DFT results

## GeS (germanium monosulfide), 2D sheet
DFT-r2SCAN results
E$_{vac}$ − E$_{CBM}$: 3.30 eV

## rhombohedral ZnO (zinc oxide) (R$\bar{3}$m), on the lattice of NiO
DFT (LDA) results
highest Γ-point phonon frequency of the simulation cell: 610.4 cm^-1